Computed values

Task: estimate the r2SCAN meta-GGA result for Cu migration by the vacancy mechanism in TaN (space group P-6m2) (on N's site, paired with a vacancy of N) (remark: not checked against measurements; activation energies built on it missed their lab check).
Answer: in-plane migration barrier, (001) plane 3.42 eV, upper bound on the 3D migration barrier 5.75 eV and E_saddle,max (solute hops) − E_min (solute–vacancy pair) 0.65 eV

Q: What does RPBE ΔSCF on r2SCAN+rVV10 geometries give for a surface Ni atom (bonded to 6 Al and 3 Ni, and to Mo of the adsorbate; 0.3 Å below the adsorbate-free surface's top heavy atom) beside intact adsorbed MoF6 on clean NiAl(110) surface (at a coverage of 1.08/nm²) (remark: its lab check passed, but had no case like this; partly dissociated, with a bond stretched by over 18%)?
A: The Ni 2p3/2 BE (vs. EF, one-point calibration to experiment) is 852.91 eV and the Ni 2p3/2 core-level shift with respect to the substrate line is 0.04 eV.

Task: estimate the optB88-vdW//rev-vdW-DF2 result for the elementary step CCCCC* + * → CCC* + C2* on Si-terminated NiSi₂(111) (remark: the same calculation in rev-vdW-DF2 missed its lab check; the surface itself rearranges).
Answer: transition-state energy relative to the adsorbed reactant 1.02 eV

Q: What does transition-state theory on optB88-vdW//r2SCAN+rVV10 give for the reaction Hf(NMe2)4 → C8H23HfN4* + H* (by C-H scission; Hf(NMe2)4 = tetrakis(dimethylamido)hafnium) at a full inhibitor layer of pyrrole (bound by pyrrole → C4H4N* + ½ H2; 4.7 per nm²), less one molecule per cell, on bare W(110) (1.48 nm² cell, gas at 10 Pa) (remark: not checked against measurements; assumes that the H is carried off; with estimated vibrations)?
A: The base-10 logarithm of the per-site net rate in s⁻¹ at 150 °C, assuming no competing reactions is -0.2, the base-10 logarithm of the per-site net rate in s⁻¹ at 250 °C, assuming no competing reactions is -1.4 and the base-10 logarithm of the per-site net rate in s⁻¹ at 350 °C, assuming no competing reactions is -2.2.

Task: estimate the DFT (PBEsol) result for a supported Mo_2 cluster on bare α-Al₂O₃(0001) (lowest-energy structure found, unreacted with the surface) (remark: the same calculation in r2SCAN+rVV10 missed its lab check; the flat form isn't level).
Answer: energy gain per atom on clustering of isolated adatoms (positive if clustering is favorable) 1.94 eV, energy to remove one atom from the cluster as an isolated adatom 3.87 eV, formation energy per metal atom (reference: bulk metal) 3.59 eV and cluster binding energy per atom with respect to atoms in vacuum (> 0 if bound) 3.53 eV

Task: estimate the r2SCAN with HSE06 band edges result for Sn on Ti's site in tetragonal BaTiO3 (space group P4mm) (remark: the perfect host is probably unstable at 0 K).
Answer: stable dopant charge state q (the only one) 0.00 e

Q: What does DFT-LDA give for rutile TiO₂ with 1 La_Ti and 1 Li_i per 8-f.u. cell (lowest-energy ordering found, stress-free lattice, symmetry P1, ideal rutile axes chosen so that a ≤ b, single domain, mechanically clamped response at 0 K) (remark: the same calculation in r2SCAN+rVV10 missed its lab check; the rutile cell is partly reconstructed; the cell is polar, so this may be a frozen ferroelectric's response; undoped rutile TiO2 comes out much too soft)?
A: The minimum principal static relative permittivity is 15.2, the intermediate principal static dielectric constant is 38.3 and the ε_static (largest eigenvalue) is 51.6.

Q: What does PBE0-D3(BJ)//ωB97X-D3(BJ) give for the symmetric cleavage of gas-phase (COF)₂ to give FCO + FCO (parent molecule: oxalyl fluoride) (remark: not checked against measurements)?
A: The bond dissociation energy at 0 K is 3.59 eV.

Task: estimate the CCSD(T)//ωB97X-D3(BJ) result for gaseous CBr3 (name: tribromomethyl radical).
Answer: adiabatic ionization energy 7.83 eV

Q: What does PBEsol on r2SCAN+rVV10 geometries give for a free-standing (201) film of 3 cation layers cut from antipolar orthorhombic (Pbca) HfO2 (indexed on a 10.0 × 5.2 × 5.0 Å cell, bare) (remark: not checked against measurements)?
A: The E(parent bulk) − E(monoclinic P21/c bulk) is 42.3 meV per cation.

Task: estimate the r2SCAN ΔSCF result for Sb on La's site in hexagonal La2O3 (space group P-3m1) (charge 0, atom: O with 1 Sb at 2.05 Å and 3 La at 2.43 Å, 2.1 Å from the defect) (remark: such values missed their lab check).
Answer: O 1s BE shift referenced to the same crystallographic site in the pristine host 0.60 eV, O 1s core-level binding energy shift relative to the average over O sites in the perfect crystal 0.73 eV, initial-state O 1s binding-energy shift with respect to the corresponding site in the pristine crystal 0.49 eV and ΔEB(O 1s) due to final-state effects (vs. the same site in the pristine host) 0.11 eV

Task: estimate the ωB97M-V//ωB97X-D3(BJ) result for formation of the O⁺ fragment ion from gaseous MoO₃⁺ by neutral loss of MoO₂ (remark: not checked against measurements).
Answer: ΔE of dissociation at 0 K 8.49 eV

Task: estimate the DD-PBE0 on HSE06 geometries result for the F_C–Nᵢ center in 4H-CSi (4H polytype, charge +1, spin 1/2, on the hexagonal site of C, about Cs symmetry, nucleus: Si with 4 C at 1.88 to 1.90 Å, 3.02 Å from the atom with the most spin, mean of 2 alike) (remark: a lower, rearranged state exists; the isotropic part lacks core polarization).
Answer: isotropic ²⁹Si hyperfine parameter A_iso -2.48 MHz and ²⁹Si anisotropic HFCC A_aniso (A∥ = A_iso + 2A_aniso) -0.83 MHz

Task: estimate the rev-vdW-DF2 result for the MoO(NH₂)Cl₃ adsorbate on the mixed molybdenum/nitrogen termination of beta-Mo₂N(001).
Answer: net atoms-in-molecules (AIM) charge of the adsorbate -1.40 e, ΔΦ (after minus before adsorption) at one adsorbate per 1.08 nm² 1.18 eV and upper end of the adsorbate's harmonic vibrational spectrum 3426 cm-1

Task: estimate the DD-PBE0 + transition-state theory with r2SCAN prefactors result for interstitial hydrogen in amorphous gallium zinc oxide (Ga:Zn = 1:2) (156-atom supercell, sample 7) (remark: a learned potential made the glass; the activation energy is too high, to judge by measurements).
Answer: activation energy of the defect's diffusivity at charge +1, 100 to 400 °C 1.45 eV and log10 of the diffusion pre-exponential factor D0 in cm²/s, charge state +1, 100 to 400 °C -1.2

Task: estimate the r2SCAN+rVV10//PBE0-D3(BJ) result for the gas-phase reaction HfCl3 → HfCl2 + Cl (remark: not checked against measurements).
Answer: reaction enthalpy at 298 K 523.9 kJ/mol

Task: estimate the r2SCAN+rVV10 result for Cl adatom on clean Cu₂O(111) (surface coverage 0.81 /nm²) (remark: a self-trapped state could be lower; the gap nearly closes, so it's sensitive to the cell and method; distant slab atoms move, so it may depend on the cell's size; the surface is metastable, as it has a lower form).
Answer: substrate deformation energy E_def,sub 0.33 eV, interaction energy (E_int) of the distorted fragments, adsorbate and surface -3.84 eV, nonlocal dispersion contribution to the adsorption energy -0.13 eV, change in zero-point energy upon adsorption 0.03 eV and highest normal-mode wavenumber of the adsorbate in the harmonic approximation 421 cm-1

Q: What does DD-RSH-CAM give for Y_Si in α-quartz O₂Si (space group #154) (remark: this charge state isn't settled)?
A: The shortest Y–O separation, defect charge +2 is 2.02 Å and the off-center displacement of Y (charge state +2) is 1.80 Å.

Q: What does HSE06 on r2SCAN geometries give for a Zn atom (bonded to 4 O; 2.46 Å from the defect) at interstitial H (charge -1; as a hydroxyl; nearest metals Zn at 2.4 Å, Zn at 2.4 Å, Zn at 2.5 Å, Zn at 2.5 Å and Ga at 2.6 Å) in amorphous InGaZnO4 of low density (4.75 g/cm³) (remark: such values missed their lab check; a learned potential made the glass; it may ionize in a larger cell; metals trap two of the electrons, and in HSE06 such forms are almost never as stable as charge +1)?
A: The ⁶⁷Zn quadrupolar coupling constant C_Q is -25.9 MHz.

Task: estimate the r2SCAN on r2SCAN+rVV10 geometries result for an F atom (in F5Mo; bonded to Mo; 2.1 Å above the adsorbate-free surface's top heavy atom; one of 4 alike) of reacted MoF6 (split into F5H2MoN (with NH2 from the slab, with no bond to the surface) and F (on Si)) on β-Si₃N₄(0001) (6.0 NH₂/nm², 6.0 NH/nm²) (at a coverage of 0.67/nm²) (remark: other products may be lower).
Answer: ground-state QTAIM charge of F -0.60 e and highest minus lowest initial-state F 1s core-level shift (CLS) among like atoms 0.38 eV

Task: estimate the HSE06 hybrid DFT result for F on O's site in amorphous In-Ga-Zn oxide (In:Ga:Zn = 2:3:1) (at an O site originally bonded to Ga at 1.85 Å, Ga at 2.02 Å, In at 2.09 Å, Fermi level at the conduction band minimum, against ½F2 and ½O2) (remark: a learned potential made the glass; not checked against measurements; one site in one model).
Answer: formation energy at charge +1 -1.56 eV and formation energy at charge -1 0.95 eV

Q: What does r2SCAN+rVV10 with HSE06 band edges give for Ni_Ge in α-GeSe (space group #62) (remark: this method missed its lab check on levels)?
A: The ZPL energy for electron capture by the 0 charge state is 0.69 eV, the Franck-Condon shift dFC for capture of an electron by a center of charge 0 is 0.22 eV, the mean phonon energy ħω for electron capture at q = 0 is 17 meV, the lower limit of the Huang-Rhys parameter for electron capture at q = 0 is 12.7, the configuration-coordinate crossing-point barrier for electron capture by the 0 charge state is 0.26 eV and the spectral width of the emission at T = 300 K (e⁻ capture, initial q = 0) is 0.25 eV.

Q: What does CCSD(T)//ωB97X-D3(BJ) give for the ionizing collision of an electron with a free MoBr₂ molecule producing MoBr + Br⁺ + 2e (remark: not checked against measurements)?
A: The thermodynamic threshold energy at 0 K is 14.95 eV.

Task: estimate the PBE0-D3(BJ)/SMD//B3LYP-D4 result for the H₂O + SiH(SiH₃)₂(OSiH₃) reaction yielding Si(OH)(SiH₃)₂(OSiH₃) + H₂ in water (solutes in molecular (undissociated) form, 1 M in pure water, implicit solvation only) (remark: checked against only a few measurements).
Answer: Gibbs free energy of reaction at 25 °C -65.1 kJ/mol